Calculated properties

compound	space group	system	theory	remark	result
water-solvated [Ru(C5H7O2)(OH)(H2O)3] complex	-	octahedral, singlet, ligand bound by 2 carbonyl O; ligand, in any protonation state: acetylacetonate	ωB97M-V/SMD//B3LYP-D4 with 12 explicit outer waters	-	net IAO charge on the outer-sphere waters -0.13 e
a-In–Ga–Zn–O with cation ratio In:Ga:Zn = 2:1:2	-	O atom (neighbours Ga at 1.86 Å (which has 4 O), Zn at 2.08 Å (4 O), In at 2.22 Å (4 O), In at 2.31 Å (6 O); 4.06 Å from the defect) at an O vacancy holding one H (charge 0; as H on metal; the missing O was bonded to 1 In and 3 Zn; nearest metals Zn at 1.8 Å, Zn at 2.3 Å, Zn at 2.3 Å, In at 3.1 Å and Zn at 3.6 Å)	r²SCAN	not checked against measurements; a learned potential made the glass; this form is never the stable one in HSE06	one-third of the trace of the ¹⁷O hyperfine tensor -37.7 MHz; ¹⁷O hyperfine tensor eigenvalue closest to zero -27.6 MHz; principal ¹⁷O hyperfine coupling constant of intermediate magnitude -27.7 MHz; ¹⁷O hyperfine coupling Azz (largest-magnitude principal value) -57.8 MHz
ordered Ga0.25Al0.75P	P-43m	Na_Ga center, chemically ordered alloy	DD-RSH-CAM	-	highest stable charge q 1 e; lowest stable charge state q -2 e
Aurivillius-phase SrBi2Ta2O9	Cmc21	Hf on Sr's site, with the pure elements as reservoirs	r2SCAN with HSE06 band edges	not checked against measurements	formation energy ΔEf with the Fermi level at the center of the bandgap -1.72 eV; thermodynamically stable charge state at EF = E_VBM + Eg/2 2 e
second transition state in the aqueous cleavage of the Si-H bond of SiH3-H by NH2O⁻	-	3 further explicit waters, etchant at 1 mol/L, associative path; at this point: Si-H breaks and H transfer	B3LYP-D4/C-PCM	-	Si–H(leaving group) distance 2.041 Å; imaginary frequency (absolute value) 753 1/cm
reaction in water with reactants H3PO4 and Ge(GeH3)3(OGeH3) and products P(O)(OH)2(OGe(GeH3)3) and GeH3(OH)	-	undissociated solutes at 1 mol L⁻¹ in pure water, no explicit solvent molecules	r2SCAN-D4/SMD//B3LYP-D4	checked against only a few measurements	Gibbs free energy change for the reaction at 25 °C -16.7 kJ/mol
amorphous In-Ga-Zn oxide (In:Ga:Zn = 3:1:2)	-	O atom (neighbours Ga at 1.83 Å (which has 4 O), Zn at 1.97 Å (4 O), In at 2.05 Å (5 O), Zn at 2.42 Å (6 O)), defect-free, quenched sample 6, 1 eV broadening, energy scale calibrated to ZnO's measured peak	r2SCAN with a full core hole	not checked against measurements; a learned potential made the glass	X-ray absorption cross-section σ at O K-edge peak 1 of 2 1.15 Mb; O K-edge XAS peak cross-section (peak 2 of 2) 0.64 Mb
interstitial O near the interface of monoclinic HfO2(001) on amorphous SiO2	-	0.3 Å into the monoclinic HfO2 from interface 2, bonded to 2 Si at charge +2, bonded to 2 Si at charge -2	HISS	one site in one model; a metastable level in HSE06; the defect moves or rebonds away from this site; the same calculation in HSE06 missed its lab check	Et − EV (0/-1, m-HfO2) 3.32 eV; Et − EV (-1/-2, m-HfO2) 2.80 eV
reaction of WH(O)2Cl with H2 to form WH2(O)2 and HCl in the gas phase	-	-	ωB97X-D3(BJ)	-	first reactant's reacting W–Cl bond length 2.26 Å; Mayer's bond order for the reacting tungsten-chlorine bond in the first-listed reactant 1.08; Hirshfeld partial charge on the W atom of the first reactant 0.77 e; interatomic distance of the second reactant's H–H bond involved in the reaction 0.76 Å; Mayer bond order of the reacting H–H bond in the second reactant 1.00
clean m-ZrO2 (001) surface	-	etch step *ZrF3 + HF(g) → *ZrF3-F + H (on 1 F) (HF splitting its H-F bond; once the site has reacted with 3 HF), 1.07 nm² surface cell	HSE06-D3(BJ)//r2SCAN+rVV10	not checked against measurements; the surface is metastable, as it has a lower form	reaction barrier measured from the adsorbed initial state 0.78 eV; TS energy relative to isolated reactants 0.14 eV
selenium-substituted Zn0.67Mg0.33O in the wurtzite structure at an anion-site concentration of 4.17%	-	fully relaxed, single Zn32Mg16O46Se2 SQS	r2SCAN+rVV10	this method missed its lab check	in-plane optical dielectric constant (perpendicular to c) 3.83; ε∞ parallel to c 3.92
GaAs	F-43m	Ga-site Sn at the As core of the vacancy-type Frank partial dislocation, b = 1/3⟨111⟩, line direction ⟨110⟩, stacking fault on (111), lowest-energy core structure found, one defect per 16.0 Å of dislocation line	r²SCAN	not checked against measurements; includes the potential of a charged line, which depends on the cell	charge transition level ε(+1/-1) at the dislocation core, relative to the bulk VBM 0.66 eV
OH on clean InAs(110)	-	adsorbed without dissociation, 0.64/nm²	r2SCAN+rVV10	-	net charge of the adsorbed species by Bader partitioning -0.69 e; vacuum level shift upon adsorption 0.01 eV; absolute net spin population of the adsorbate from Hirshfeld analysis 0.00 μ_B
RhSi	Pnma	Zr_Si center, element-rich limits at μi = μi(pure element) or where a vacancy formation energy reaches zero, other compounds neglected	optB86b-vdW on r2SCAN geometries	not checked against measurements	solution energy of Zr under Rh-rich conditions, relative to bulk Zr -0.22 eV; solution energy of Zr under Si-rich conditions, relative to bulk Zr 1.35 eV
gas-phase dissociative ionization e⁻ + Rh(iPr-amd)(C2H4) → Rh(iPr-amd)⁺ + C2H4 + 2 e⁻	-	iPr-amd: N,N'-diisopropylacetamidinato	r2SCAN-D4//ωB97X-D3(BJ)	not checked against measurements	thermodynamic energy threshold E_thr at 0 K 8.03 eV
wurtzite AlN	-	W_Al center, charge +1, spin 1, about C3v symmetry, nucleus: N with 4 Al at 1.91 to 1.99 Å and 1 W at 2.72 Å, 2.72 Å from the atom with the most spin	HSE06	-	¹⁴N HFC principal value Aii (lowest in magnitude) -0.32 MHz; intermediate-magnitude principal value of the ¹⁴N hyperfine tensor -0.32 MHz; largest-magnitude principal value of the ¹⁴N hyperfine tensor -0.63 MHz; core contribution to A_iso(¹⁴N) 0.10 MHz
hexagonal GaN	-	Li_Ga–Sn_Ga, ground-state configuration in each charge state	DD-r2SCAN	the spin is unsure; not checked against measurements	(+/0) thermodynamic transition level above the valence band edge 0.57 eV; shift per unit pressure of the (+1/0) defect level measured from the valence band edge, ET − EV -9 meV/GPa; pressure derivative of the (+1/0) level depth below the conduction-band minimum 47 meV/GPa
an As vacancy near the interface of Al2O3 on As-terminated GaAs(001)	-	3.6 Å into the GaAs from interface 1, the upper As-terminated (001) face of GaAs against Al2O3, at a site bonded to 4 Ga	HISS	one site in one model; includes a wider rearrangement of the stack; the defect moves or rebonds away from this site; the same calculation in HSE06 missed its lab check	thermodynamic charge transition level ε(+3/+1) referenced to the GaAs valence band maximum 0.09 eV
the reaction Co(tmeda)Cl2* → Co(tmeda)Cl* + Cl* on Si-terminated CoSi2(111) precovered with 5.4 CH3 per nm²	-	1.49 nm² cell, tmeda: tetramethylethylenediamine	rev-vdW-DF2	this method missed its lab check on clean surfaces' barriers; the surface itself rearranges; the barrier may be too low, as DFT didn't follow the whole path	forward activation barrier from the adsorbed reactant 0.02 eV
wurtzite (B4) ZnO with a bare (10-10) surface	-	surface Zn atom (bonded to 3 O, and to Cl of the adsorbate; level with the adsorbate-free surface's top heavy atom) beside reacted BCl3 (split into BCl2 (on O and Zn) and Cl (on Zn)), coverage = 0.75/nm2	PBEsol ΔSCF on r2SCAN+rVV10 geometries	its lab check passed, but had no case like this; its calibration, in a metal, may not carry over; other products may be lower	Zn 2p3/2 core ionization energy (relative to the vacuum level of the surface with no adsorbate, calibrated using one experimental peak) 1026.32 eV
bare Si(100), with buckled dimers (p(2×2))	-	surface Si atom (bonded to 3 Si, and to Cl of the adsorbate; 0.4 Å below the adsorbate-free surface's top heavy atom) beside reacted MoO2Cl2 (split into ClMoO2 (on Si) and Cl (on Si)), coverage 0.85 per nm²	r2SCAN+rVV10	other products may be lower	minimum bond distance r_min(Si–Si) 2.32 Å; largest bonded Si–Si distance 2.40 Å; distance from surface Si to the bonded Cl atom of the adsorbate 2.08 Å
As vacancy in the interface region of Al2O3 on As-terminated In0.5Ga0.5As(001)	-	3.8 Å into the In0.5Ga0.5As from interface 1, the upper As-terminated (001) face of In0.5Ga0.5As against Al2O3, at a site bonded to 2 Ga + 2 In, Fermi level at the VBM of In0.5Ga0.5As, against grey As	r²SCAN	one site in one model; includes a wider rearrangement of the stack; not checked against measurements	ΔEf, charge state +1 2.35 eV; ΔEf, charge state 0 2.69 eV
baddeleyite-type HfO2	-	In_Hf–H_i, charge -1, spin 1/2, about C1 symmetry, nucleus: Hf with 7 O at 2.07 to 2.25 Å, 3.2 Å from the atom with the most spin	HSE06	this charge is never the stable one	local spin population from Voronoi analysis 0.160 electrons; PAW-sphere s spin population of the atom 0.001 electrons; integrated p spin density inside the atomic PAW sphere 0.003 electrons; d-orbital spin population in the atom's PAW sphere 0.132 electrons
(110) SrTiO3 surface	Pm-3m	cubic perovskite structure, 16.6 Å thick slab, stepped termination in a 5.52 Å × 7.81 Å in-plane cell, for the O atom 2.23 Å beneath the topmost atom	r²SCAN	in r2SCAN the structure is unstable, or nearly so, even before it's strained; may depend on the slab's thickness	Bader charge -1.34 e; shortest O-Ti interatomic distance 1.908 Å
amorphous In-Ga-Zn oxide (In:Ga:Zn = 2:3:1)	-	In atom (bonded to 6 O at 2.12 to 2.32 Å), defect-free, quenched sample 5	HSE06 on r2SCAN geometries	such values missed their lab check, which had only other elements; a learned potential made the glass	¹¹⁵In nuclear quadrupole coupling constant (C_Q) 208 MHz
Co	Fm-3m	free-standing 1.27 nm diameter [110] nanowire, 30 atoms per repeat	RPBE on rescaled PBEsol geometries	not checked against measurements	E − E_bulk per atom at 0 K 0.455 eV/atom; (E − E_bulk)/A at 0 K (A the nominal surface area) 2.13 J/m²
Co in place of one Ru atom in the top plane of the Ru(10-10) surface	-	-	BEEF-vdW on rescaled rev-vdW-DF2 geometries	the same calculation in rev-vdW-DF2 missed its lab check on pure metals; its moment differs between functionals, so its structure may too	substitution energy relative to bulk Ru and ferromagnetic bulk Co -0.08 eV
3C-SiC	-	Ag_Si center, net spin moment: 2 μB for charge -1, 1 μB for charge -2	HSE06 + one-dimensional multiphonon theory	the spin is unsure; such values missed their lab check badly, and real capture can be far faster	direct multiphonon-emission cross section for conduction-band electron capture at 300 K, q = -1 3.6e-17 cm²; direct multiphonon-emission cross section for conduction-band electron capture at 150 K, q = -1 1.2e-17 cm²; direct multiphonon-emission cross section for conduction-band electron capture at 450 K, q = -1 5.2e-17 cm²; direct multiphonon rate coefficient for electron capture at T = 300 K into the defect with initial charge q = -1 7.5e-10 cm³/s; thermal activation energy of σn near 300 K, electron capture at q = -1 0.03 eV
amorphous indium-gallium oxide (3:1 In:Ga)	-	O atom (bonded to 4 In; 3.74 Å from the defect) at an O vacancy with one H 2.6 Å away (charge -1; as H on metal; the missing O was bonded to 3 In; the metals nearest to the vacant site are In at 1.6 Å, In at 2.2 Å, In at 2.5 Å, In at 2.8 Å and Ga at 3.0 Å)	HSE06 on r2SCAN geometries	such values missed their lab check; a learned potential made the glass; it may ionize in a larger cell; metals trap two of the electrons, and in HSE06 such forms are almost never as stable as charge +1	NQCC C_Q for ¹⁷O 2.65 MHz
Ni atom inserted into amorphous In2O3	-	+3 charge state, average over supercells	r²SCAN	a learned potential made the glass	atoms-in-molecules charge of Ni at the migration TS 1.21 e; transition-state total magnetic moment for migration 1 μ_B; distance between Ni and the closest neighboring atom in the activated state of migration 1.73 Å; distortion energy of the amorphous matrix at the saddle point for migration 5.24 eV
free-standing α-PbO2-type (Pbcn) SnO2(001) slab with 3 cation layers	-	clean slab, indexed to a 4.7 × 5.7 × 5.2 Å bulk cell	r2SCAN+rVV10	this method missed its lab check	interlayer relaxation between cation layers 1 and 2 relative to the bulk (numbered from the surface, averaged over both faces) 0.0 %
amorphous Ga-Zn oxide (Ga:Zn = 5:1)	-	O atom (bonded to 2 Ga; to 3 Ga without the defect; 3.70 Å from the defect) at interstitial H (charge -1; as a hydroxyl; nearest metals Ga at 2.4 Å, Ga at 2.5 Å, Ga at 2.5 Å, Ga at 2.6 Å and Zn at 2.6 Å)	LAK on r2SCAN geometries	such values missed their lab check; a learned potential made the glass; metals trap two of the electrons; includes a lasting rearrangement of the glass	NQCC C_Q for ¹⁷O -6.00 MHz